First-principles data

Q: What does crystal optics for second-harmonic generation (r²SCAN+rVV10's bands, shifted to HSE06's gap) give for Ga4GeS4 (Cc) (wavelength: 2090)?
A: The spatial walk-off in the optimum phase-matching direction for SHG of 2090 nm light is 0.4 °, the optical anisotropy Δn (2090 nm) is 0.045 and the shortest phase-matching SHG output wavelength is 977 nm.

Q: What does the Bethe-Salpeter equation (on r²SCAN's bands) give for B3Ba4N6Rb (Im-3m) (gap: G0W0)?
A: The Bethe-Salpeter binding energy Eb of the first singlet exciton is 0.523 eV and the energy of the first bright exciton relative to the lowest singlet is 94 meV.

Task: estimate the r2SCAN result for BeCl2O4 (C2).
Answer: volumetric mass density 2.17 g/cm3, energy relative to competing phases 363 meV/atom and cohesive energy per atom 3.07 eV/atom

Q: What does r²SCAN with spin-orbit coupling give for As5CuGeSi2Zn (P1)?
A: The spin-orbit split-off energy ΔSO (r2SCAN) is 0.200 eV, the VB-edge spin splitting Δv from r2SCAN is 12 meV, the Rashba parameter at the VBM (r2SCAN) is 0.46 eV Å, the fraction of the valence-band-edge spin texture along a single axis (r2SCAN) is 88 % and the overall weight of one spin axis in the VB-edge spin texture with the r2SCAN meta-GGA is 88 %.

Q: What does r2SCAN give for Al2Hf6Ru (P-62m)?
A: The volumetric mass density is 11.39 g/cm3, the energy relative to competing phases is 43 meV/atom, the cohesive energy per atom is 6.12 eV/atom and the density of states at the Fermi energy is 0.92 per eV per atom.

In the lab, BiBrTe (P3m1) shows a smallest direct gap of 0.5 eV (295 K, absorption edge) and a density of 6.65 g/cm³ (experimental density).
Task: estimate the HSE06+D3 result for BiBrTe (P3m1).
Answer: calculated minimum direct energy gap 1.59 eV, volumetric mass density 7.00 g/cm3 and energy relative to competing phases -20 meV/atom

Task: estimate the HSE06 result for AcCeKNiO6 (F-43m).
Answer: calculated minimum direct energy gap 2.83 eV

Q: What does linear response in r²SCAN give for Pd2Si2Y (I4/mmm)?
A: The λ is 0.38.

Measurements on Ca(OH)2 (P-3m1) find a formation enthalpy of -986.09 kJ/mol (single crystal, 298.15 K, solution calorimetry).
Task: estimate the r²SCAN+rVV10 result for Ca(OH)2 (P21/c).
Answer: formation energy from the elements -2.0 eV/atom

Task: estimate the r²SCAN+rVV10 result for As2GeK2 (P-4m2).
Answer: volumetric mass density 3.67 g/cm3, cohesive energy per atom 2.67 eV/atom and density of states at the Fermi energy 0.37 per eV per atom

Task: estimate the r2SCAN result for Na2O11Ti5 (C2/m).
Answer: net magnetic moment μ 0.0 Bohr magnetons per atom

Task: estimate the HSE06 result for LiMg2ScSi2 (P-4m2).
Answer: calculated minimum direct energy gap 1.44 eV

Task: estimate the optB88-vdW result for CaGeI4 (P2_1/m).
Answer: volumetric mass density 4.49 g/cm3

Task: estimate the r2SCAN result for Fe2RhPt (I4/mmm).
Answer: volume per atom 14 Å3/atom

Q: What does r²SCAN, of the electrons alone, at long wavelengths give for β-In2Se3?
A: The refraction index is 3.023 and the Δn is 0.320.

Task: estimate the isotropic Eliashberg theory in PBEsol result for Ca2Ga2SiZn (P-6m2).
Answer: Tc (isotropic Migdal–Eliashberg) 0.0 K